CuO6ScSi2 in C2/c, No. 15; GGA-PBE; calculated band gap: 2.71 eV
Hf2ZrTiSi4 in Pm, -0.8% biaxial strain in the (010) plane; TPSS; calculated band gap: 0.00 eV
In4GaAlN6 in Cm, -2% uniaxial strain along [001]; GGA-PBE; calculated band gap: 0.49 eV
GeSi in Cm, No. 8; GW (G0W0 from PBEsol); calculated band gap: 0.92 eV; vs measured: Si0.5Ge0.5 (alloy, amorphous): optical gap 1.43 eV (film, hydrogenated a-Si,Ge:H, about 50 at.% Ge, magnetron sputtered, Tauc plot)